Formula, Space group, Case, Theory, M_tot(with vacancy) − M_tot(pristine) [Bohr magnetons]
Sr2NiNbO6, I4/m, neutral Va_O center, r2SCAN+U, 2
scheelite-type hafnium germanate, -, neutral Va_O center, DFT-HSE06, 0.00
Cu6GeMoS8, F-43m, neutral Va_S center, DFT-r2SCAN, 0.00
Ti2V2GaC3, P63/mmc, neutral C vacancy, DFT-r2SCAN, 0.00